DFT results

Compound  Case  Method  Remark  Energy gain on adsorption of an isolated atom, E(slab) + E(free atom) − E(adatom/slab) [eV]
single Mn adatom on clean AlN(10-10)  not reacted with the substrate  GGA-PBEsol  the same calculation in r2SCAN+rVV10 missed its lab check  2.35
single Mo adatom on α-cristobalite SiO2(101) with 4.9 Cl per nm²  not reacted with the substrate  GGA-PBEsol  the same calculation in r2SCAN+rVV10 missed its lab check; rests on an intact structure that is metastable against reacting with the surface  0.11
a single Ta adatom on Ru(0001), with a full layer of H in fcc hollows  including any reaction with the surface  RPBE  the same calculation in r2SCAN+rVV10 missed its lab check; it reacts with the surface, and a lower structure may well be missing  5.81
single Ag adatom on hydroxylated α-Al2O3(0001), with 15.3 bridging OH per nm²  not reacted with the substrate  HSE06+D3(BJ)//r²SCAN+rVV10  the same calculation in r2SCAN+rVV10 missed its lab check  0.53
single W atom adsorbed on monolayer MoTe₂  not reacted with the substrate  r²SCAN+rVV10  this method missed its lab check; an atom lies within the surface; rests on an intact structure that is metastable against reacting with the surface  4.99
single Mo adatom on NH-covered TiN(111) (θ_NH = 1 ML, occupying the next N layer's sites)  not reacted with the substrate  GGA-PBEsol  the same calculation in r2SCAN+rVV10 missed its lab check; rests on an intact structure that is metastable against reacting with the surface; an idealized termination  4.16
single Ag adatom on monolayer h-BN  not reacted with the substrate  r²SCAN+rVV10  this method missed its lab check  0.29
a single Au adatom on monolayer 1T-HfS2  unreacted with the surface  r²SCAN+rVV10  this method missed its lab check; rests on an intact structure that is metastable against reacting with the surface  1.24